Simulation summary

* 4H-SiC (space group P63mc), Sc on C's site, 4H polytype, hexagonal (h) C site, charge +1, Sc relaxed off the site, like an interstitial beside a vacancy, no free-carrier scattering, 1e20 defects/cm³, averaged over directions: r2SCAN + T-matrix and Boltzmann transport (remark: this method missed its lab check on dopants that give free carriers; the defect's scattering is probably a little low) lattice thermal conductivity at 200 K 306 W/(m K), lattice thermal conductivity at 400 K 126 W/(m K), lattice thermal conductivity at 600 K 85.9 W/(m K)
* cubic diamond (carbon), N(C) center, charge -1, no free-carrier scattering, 1e20 defects/cm³: r2SCAN + T-matrix and Boltzmann transport (remark: this method missed its lab check on dopants that give free carriers) lattice thermal conductivity at 200 K 1870 W/(m K), lattice thermal conductivity at 400 K 706 W/(m K), lattice thermal conductivity at 600 K 545 W/(m K)
* beta-trisilicon tetranitride, P(Si) center, charge -1, P relaxed off the site, like an interstitial beside a vacancy, no free-carrier scattering, 1e20 defects/cm³, averaged over directions: HSE06 (partly with r2SCAN force constants) + T-matrix and Boltzmann transport (remark: the same calculation in r2SCAN missed its lab check on dopants that give free carriers; the defect's scattering is probably a little low; this method makes the pure crystal's conductivity far too high) lattice thermal conductivity at 200 K 169 W/(m K), lattice thermal conductivity at 400 K 85.7 W/(m K), lattice thermal conductivity at 600 K 58.6 W/(m K)
* gallium mononitride, B(N) center, charge +4, B relaxed off the site, like an interstitial beside a vacancy, no free-carrier scattering, 1e20 defects/cm³, averaged over directions: r2SCAN + T-matrix and Boltzmann transport (remark: this method missed its lab check on dopants that give free carriers; the defect's scattering is probably a little low; rough, as a distortion around the defect is nearly unstable) lattice thermal conductivity at 200 K 70.6 W/(m K), lattice thermal conductivity at 400 K 43.0 W/(m K), lattice thermal conductivity at 600 K 33.5 W/(m K)
* aluminium nitride, Y(Al) center, neutral, 1e20 defects/cm³, averaged over directions: r2SCAN + T-matrix and Boltzmann transport (remark: this method missed its lab check) lattice thermal conductivity at 200 K 185 W/(m K), lattice thermal conductivity at 400 K 107 W/(m K), lattice thermal conductivity at 600 K 76.5 W/(m K)
* diamond cubic Si (space group Fd-3m), Te on Si's site, charge +1, 1 unpaired electron, no free-carrier scattering, 1e20 defects/cm³: PBEsol (partly with r2SCAN force constants) + T-matrix and Boltzmann transport (remark: the same calculation in r2SCAN missed its lab check on dopants that give free carriers; leaves out scattering by the defect's spin or reorientation; from a small supercell, whose images affect the defect strongly; sensitive to a small gap between the defect's levels) lattice thermal conductivity at 200 K 74.0 W/(m K), lattice thermal conductivity at 400 K 43.0 W/(m K), lattice thermal conductivity at 600 K 30.9 W/(m K)
* ZnInGaO4 (space group R3m), V on Zn's site, ordered model, charge +3, no free-carrier scattering, 1e20 defects/cm³, averaged over directions: r2SCAN + T-matrix and Boltzmann transport (remark: this method missed its lab check on dopants that give free carriers; the defect's scattering is probably a little low; the real, disordered material conducts heat much less well) lattice thermal conductivity at 200 K 26.0 W/(m K), lattice thermal conductivity at 400 K 12.8 W/(m K), lattice thermal conductivity at 600 K 8.76 W/(m K)
* rutile SnO2 (space group P42/mnm), Y on Sn's site, charge -1, no free-carrier scattering, 1e20 defects/cm³, averaged over directions: r2SCAN + T-matrix and Boltzmann transport (remark: this method missed its lab check on dopants that give free carriers; the defect's scattering is probably a little low) lattice thermal conductivity at 200 K 62.8 W/(m K), lattice thermal conductivity at 400 K 29.3 W/(m K), lattice thermal conductivity at 600 K 19.1 W/(m K)
* boron nitride (space group F-43m, #216), W(B) center, neutral, 1 unpaired electron, 1e20 defects/cm³: PBEsol (partly with r2SCAN force constants) + T-matrix and Boltzmann transport (remark: the same calculation in r2SCAN missed its lab check; leaves out scattering by the defect's spin or reorientation; from a small supercell, whose images affect the defect strongly; the force constants are rough; sensitive to a small gap between the defect's levels) lattice thermal conductivity at 200 K 285 W/(m K), lattice thermal conductivity at 400 K 255 W/(m K), lattice thermal conductivity at 600 K 228 W/(m K)
* gallium monophosphide: PBEsol (partly with r2SCAN force constants) + Boltzmann transport (3- and 4-phonon and isotope scattering) (remark: only informally compared with measurements) lattice thermal conductivity at 200 K 166 W/(m K), lattice thermal conductivity at 300 K 96.9 W/(m K), lattice thermal conductivity at 400 K 65.4 W/(m K), lattice thermal conductivity at 600 K 37.7 W/(m K); vs expt.: thermal conductivity 0.77 W/(cm K), or 77 W/(m K) (cubic, 300 K)
* wurtzite ZnO (space group P63mc), vacancy on O's site, neutral, 1e20 defects/cm³, averaged over directions: r2SCAN + T-matrix and Boltzmann transport (remark: this method missed its lab check; a lower structure may have been missed; this charge state may not be the stable one) lattice thermal conductivity at 200 K 50.2 W/(m K), lattice thermal conductivity at 400 K 24.9 W/(m K), lattice thermal conductivity at 600 K 16.2 W/(m K)
* magnesium monoxide, Rh(Mg) center, charge +1, no free-carrier scattering, 1e20 defects/cm³: HSE06 (partly with r2SCAN force constants) + T-matrix and Boltzmann transport (remark: the same calculation in r2SCAN missed its lab check on dopants that give free carriers; the defect's scattering is probably a little low) lattice thermal conductivity at 200 K 62.9 W/(m K), lattice thermal conductivity at 400 K 32.7 W/(m K), lattice thermal conductivity at 600 K 21.5 W/(m K)
* aluminium arsenide, In(Al) center, neutral, 1e20 defects/cm³: PBEsol (partly with r2SCAN force constants) + T-matrix and Boltzmann transport (remark: the same calculation in r2SCAN missed its lab check) lattice thermal conductivity at 200 K 45.9 W/(m K), lattice thermal conductivity at 400 K 25.7 W/(m K), lattice thermal conductivity at 600 K 17.7 W/(m K)
* zinc-blende GaSb (space group F-43m), In on Ga's site, neutral, 1e20 defects/cm³: r2SCAN + T-matrix and Boltzmann transport (remark: this method missed its lab check) lattice thermal conductivity at 200 K 38.4 W/(m K), lattice thermal conductivity at 400 K 19.8 W/(m K), lattice thermal conductivity at 600 K 12.9 W/(m K)
* indium monoarsenide, Sn(As) center, charge -1, no free-carrier scattering, 1e20 defects/cm³: HSE06 (partly with r2SCAN force constants) + T-matrix and Boltzmann transport (remark: the same calculation in r2SCAN missed its lab check on dopants that give free carriers; the defect's scattering is probably a little low) lattice thermal conductivity at 200 K 28.4 W/(m K), lattice thermal conductivity at 400 K 14.5 W/(m K), lattice thermal conductivity at 600 K 9.49 W/(m K)
* c-boron monoarsenide, Ti(B) center, neutral, 1 unpaired electron, Ti relaxed off the site, like an interstitial beside a vacancy, 1e20 defects/cm³: r2SCAN + T-matrix and Boltzmann transport (remark: this method missed its lab check; leaves out scattering by the defect's spin or reorientation; rough, as its electronic state depends on the k-points) lattice thermal conductivity at 200 K 112 W/(m K), lattice thermal conductivity at 400 K 66.7 W/(m K), lattice thermal conductivity at 600 K 52.4 W/(m K)
* corundum (aluminum(III) oxide), C(i) center, charge +4, no free-carrier scattering, 1e20 defects/cm³, averaged over directions: r2SCAN + T-matrix and Boltzmann transport (remark: this method missed its lab check on dopants that give free carriers; the defect's scattering is probably a little low) lattice thermal conductivity at 200 K 49.4 W/(m K), lattice thermal conductivity at 400 K 21.5 W/(m K), lattice thermal conductivity at 600 K 14.7 W/(m K)
* germanium, C(i) center, charge +1, 1 unpaired electron, no free-carrier scattering, 1e20 defects/cm³: PBEsol (partly with r2SCAN force constants) + T-matrix and Boltzmann transport (remark: the same calculation in r2SCAN missed its lab check on dopants that give free carriers; leaves out scattering by the defect's spin or reorientation; rough, as its electronic state depends on the k-points; the host's gap nearly or wholly closes in this functional; the force constants are rough; sensitive to a small gap between the defect's levels) lattice thermal conductivity at 200 K 37.6 W/(m K), lattice thermal conductivity at 400 K 21.7 W/(m K), lattice thermal conductivity at 600 K 15.2 W/(m K)
* zinc-blende BP (space group F-43m), interstitial H, charge -1, no free-carrier scattering, 1e20 defects/cm³: HSE06 (partly with r2SCAN force constants) + T-matrix and Boltzmann transport (remark: the same calculation in r2SCAN missed its lab check on dopants that give free carriers; from a small supercell, whose images affect the defect strongly) lattice thermal conductivity at 200 K 578 W/(m K), lattice thermal conductivity at 400 K 232 W/(m K), lattice thermal conductivity at 600 K 152 W/(m K)
* zinc-blende Ge0.5Si0.5 (space group F-43m, #216), B(i) center, ordered model, charge +1, no free-carrier scattering, 1e20 defects/cm³: HSE06 (partly with r2SCAN force constants) + T-matrix and Boltzmann transport (remark: the same calculation in r2SCAN missed its lab check on dopants that give free carriers; from a small supercell, whose images affect the defect strongly; the real, disordered material conducts heat much less well) lattice thermal conductivity at 200 K 126 W/(m K), lattice thermal conductivity at 400 K 64.3 W/(m K), lattice thermal conductivity at 600 K 44.6 W/(m K)
* monoclinic zirconium(IV) oxide, As(Zr) center, charge -1, no free-carrier scattering, 1e20 defects/cm³, averaged over directions: HSE06 (partly with r2SCAN force constants) + T-matrix and Boltzmann transport (remark: the same calculation in r2SCAN missed its lab check on dopants that give free carriers; the defect's scattering is probably a little low; the host's anharmonic force constants fit less well than usual) lattice thermal conductivity at 200 K 15.7 W/(m K), lattice thermal conductivity at 400 K 7.68 W/(m K), lattice thermal conductivity at 600 K 5.39 W/(m K)
* zinc-blende aluminum monophosphide, Cl(P) center, charge +2, no free-carrier scattering, 1e20 defects/cm³: PBEsol (partly with r2SCAN force constants) + T-matrix and Boltzmann transport (remark: the same calculation in r2SCAN missed its lab check on dopants that give free carriers; the defect's scattering is probably a little low) lattice thermal conductivity at 200 K 63.9 W/(m K), lattice thermal conductivity at 400 K 33.7 W/(m K), lattice thermal conductivity at 600 K 23.2 W/(m K)
* β-gallium sesquioxide (space group C2/m, #12), Fe(Ga) center, octahedral Ga site, charge +2, 3 unpaired electrons, no free-carrier scattering, 1e20 defects/cm³, averaged over directions: r2SCAN + T-matrix and Boltzmann transport (remark: this method missed its lab check on dopants that give free carriers; the defect's scattering is probably a little low; leaves out scattering by the defect's spin or reorientation; the change in the bonds probably reaches beyond the atoms calculated) lattice thermal conductivity at 200 K 25.8 W/(m K), lattice thermal conductivity at 400 K 12.2 W/(m K), lattice thermal conductivity at 600 K 8.09 W/(m K)
* wurtzite beryllium monoxide, P(Be) center, charge +3, no free-carrier scattering, 1e20 defects/cm³, averaged over directions: HSE06 (partly with r2SCAN force constants) + T-matrix and Boltzmann transport (remark: the same calculation in r2SCAN missed its lab check on dopants that give free carriers; the defect's scattering is probably a little low; from a small supercell, whose images affect the defect strongly; the force constants are rough) lattice thermal conductivity at 200 K 232 W/(m K), lattice thermal conductivity at 400 K 120 W/(m K), lattice thermal conductivity at 600 K 88.5 W/(m K)